Calculated properties

Formula; Case; Functional; Remark; Result
the reaction (CH3)3CNH2* → CH3C(CH2)(CH3)NH2* + H* on Ir(111) precovered with 1.9 (Cp) per nm²; 1.61 nm² cell; harmonic transition-state theory on optB88-vdW//rev-vdW-DF2; "the same calculation in rev-vdW-DF2 missed its lab check on clean surfaces' barriers; the layer has a lower arrangement that the search missed; may be too fast, as any rise to the separated fragments isn't counted"; "log10 k_fwd (s⁻¹) at 200 °C 2.8; log10 k_fwd (s⁻¹) at 300 °C 4.5; log10 k_fwd (s⁻¹) at 400 °C 5.6"
the reaction CH2NH* → CHNH* + H* on Al/Ru-terminated RuAl(110); -; harmonic transition-state theory on RPBE//rev-vdW-DF2; -; "log10 k_fwd (s⁻¹) at 200 °C 13.0; log10 k_fwd (s⁻¹) at 300 °C 13.1; log10 k_fwd (s⁻¹) at 400 °C 13.1; log10 of the reverse rate constant in s⁻¹ at 300 °C, per site at unit coverages 7.8; common logarithm of the reaction probability per molecule striking the surface from the gas at 300 °C 0.0"
the reaction Rh(acac)(cod)* → Rh(cod)* + acac* on Rh(211) precovered with 7.9 NH per nm²; 1.78 nm² cell, acac: acetylacetonate, cod: 1,5-cyclooctadiene; harmonic transition-state theory on rev-vdW-DF2; "this method missed its lab check on clean surfaces' barriers; may be too fast, as any rise to the separated fragments isn't counted"; "log10 k_fwd (s⁻¹) at 200 °C 3.0; log10 k_fwd (s⁻¹) at 300 °C 4.7; log10 k_fwd (s⁻¹) at 400 °C 6.0"
reaction Ni(iPr-dad)2* → Ni(CH3CH(CH2)NCHCHNCH(CH3)CH3)(iPr-dad)* + H* on Al-terminated NiAl(100); iPr-dad: 1,4-diisopropyl-1,4-diazabutadiene; harmonic transition-state theory on rev-vdW-DF2; this method missed its lab check on barriers; "log10 k_fwd (s⁻¹) at 200 °C 2.2; log10 k_fwd (s⁻¹) at 300 °C 4.1; log10 k_fwd (s⁻¹) at 400 °C 5.4; log10 of the reverse rate constant in s⁻¹ at 300 °C, per site at unit coverages -32.4; common logarithm of the reaction probability per molecule striking the surface from the gas at 300 °C 0.0"
the reaction Ru(cyclo[CCHCHCHCHCH])(chd)* → Ru(chd)* + cyclo[CCHCHCHCHCH]* on Ru(0001); chd: 1,3-cyclohexadiene; harmonic transition-state theory on rev-vdW-DF2; "this method missed its lab check on barriers; an adsorbate's ring lies on the surface, and has nearly left its metal"; "log10 k_fwd (s⁻¹) at 200 °C 7.6; log10 k_fwd (s⁻¹) at 300 °C 8.5; log10 k_fwd (s⁻¹) at 400 °C 9.2"
reaction MoH2(EtCp)2* → MoH2(cyclo[C(CHCH3)CHCHCHCH])(EtCp)* + H* on Mo(110) precovered with 9.1 H per nm²; 1.75 nm² surface supercell; harmonic transition-state theory on rev-vdW-DF2; "this method missed its lab check on clean surfaces' barriers; an adsorbate's ring lies on the surface, and has nearly left its metal; may be too fast, as any rise to the separated fragments isn't counted"; "log10 k_fwd (s⁻¹) at 200 °C 7.1; log10 k_fwd (s⁻¹) at 300 °C 8.0; log10 k_fwd (s⁻¹) at 400 °C 8.7"